DFT results

* H* + BCl* → B* + HCl* on Ru(0001): harmonic transition-state theory on RPBE//rev-vdW-DF2 (remark: only an estimate, as no saddle converged) log10 of the site-normalized forward rate constant in s⁻¹ at unit coverages, 200 °C -6.6, log10 of the site-normalized forward rate constant in s⁻¹ at unit coverages, 300 °C -3.1, log10 of the site-normalized forward rate constant in s⁻¹ at unit coverages, 400 °C -0.5, common logarithm of the rate constant of the back reaction in s⁻¹ per site, at 300 °C and unit coverages 11.7
* the reaction cyclo[C(CH3)(O)CHCHCHCH]* → (MeCp)* + O* on Rh(211): harmonic transition-state theory on RPBE//rev-vdW-DF2 log₁₀ of the forward rate constant kf (s⁻¹) at 200 °C 7.2, log₁₀ of the forward rate constant kf (s⁻¹) at 300 °C 8.3, log₁₀ of the forward rate constant kf (s⁻¹) at 400 °C 9.0, common logarithm of the rate constant of the back reaction in s⁻¹ per site, at 300 °C and unit coverages -2.8
* reaction Mo(cyclo[CCHCHCHCH])(Cp)* → Mo(Cp)* + cyclo[CCHCHCHCH]* on Mo(321): harmonic transition-state theory on r²SCAN+rVV10//rev-vdW-DF2 (remark: the same calculation in rev-vdW-DF2 missed its lab check on barriers) log₁₀ of the forward rate constant kf (s⁻¹) at 200 °C 9.0, log₁₀ of the forward rate constant kf (s⁻¹) at 300 °C 9.7, log₁₀ of the forward rate constant kf (s⁻¹) at 400 °C 10.2, common logarithm of the rate constant of the back reaction in s⁻¹ per site, at 300 °C and unit coverages 7.5